{"compound": "Ag5Au", "space_group": "Pmmm", "method": "DFT-HSE06", "density of states within about 0.4 eV of the Fermi level [states/eV per atom]": 0.223}
{"compound": "AuGa4AlSb6", "space_group": "#156", "method": "PET-OMAD-S (machine-learned potential)", "volume [Å³/atom]": 28.6}
{"compound": "ordered Ga0.5Al0.5As", "space_group": "#166", "method": "GFN1-xTB (tight binding)", "volume [Å³/atom]": 18.0}
{"compound": "Mg2CuAgAl2", "space_group": "#12", "method": "DFT-r2SCAN", "density of states within about 0.4 eV of the Fermi level [states/eV per atom]": 0.242, "highest zone-centre vibration of the computed cell [cm⁻¹]": 425.9, "energy of mixing from MgCuAl and MgAgAl in the Imma structure [meV/atom]": 9.668}
{"compound": "macedonite (lead titanate)", "method": "DFT-HSE06", "remark": "doubtful: it relaxed to a cell whose proportions differ from the given one's by over 8%", "calculated band gap [eV]": 3.16}
{"compound": "SrSn3Te3Se", "space_group": "#38", "method": "WC", "remark": "doubtful: it includes the strain energy of another functional's geometry", "formation energy [eV/atom]": -0.66}
{"compound": "BiPTe2I2", "space_group": "Pm", "method": "rVV10", "hole mass (harmonic mean over directions) [m_e]": 0.620, "shear modulus (Hill average) [GPa]": 9.51, "Young's modulus (Hill average) [GPa]": 25.01, "Poisson's ratio (Hill average)": 0.315}
{"compound": "ordered Mg0.2Zn0.8Se0.6Te0.4", "space_group": "#160", "system": "-2% biaxial strain in the (0001) plane", "method": "DFT (LDA)", "volume [Å³/atom]": 24.2}